Computed values

ωB97M-V without VV10//ωB97X-D3(BJ) run on gaseous InMe2(NSi2H6), name: (disilylamido)dimethylindium finished: dipole moment μ = 2.78 D
ωB97X-D3(BJ) run on gaseous CoMe(CO)2⁺, doublet, cation of: dicarbonyl(methyl)cobalt (remark: a ground state's spin is unsure) finished: smallest cobalt–carbon internuclear separation (central atom to ligand) = 1.822 angstrom, maximum Co–C distance (central atom to ligand) = 1.976 angstrom, smallest angle subtended at cobalt by two bonded carbon atoms = 87 degrees, ∠(C–Co–C)_max = 169 degrees
r2SCAN-D4//PBE0-D3(BJ) run on gas-phase reaction Hf(NMe2)3(NiPr2) → HfH(NMe2)3 + iPrN=CMe2 (remark: not checked against measurements; the saddle lies below the separated products) finished: H_TS − H_reactants at 298 K, single step = 145.9 kJ/mol
HSE06+rVV10 on r2SCAN+rVV10 geometries run on one Na atom on free-standing monolayer 1T-HfS2 with one S vacancy in the upper face (remark: the same calculation in r2SCAN+rVV10 missed its lab check) finished: penetration transition-state energy vs. free atom = 1.42 eV, transition-state energy for passing through the sheet, relative to an adatom on the pristine sheet = 3.68 eV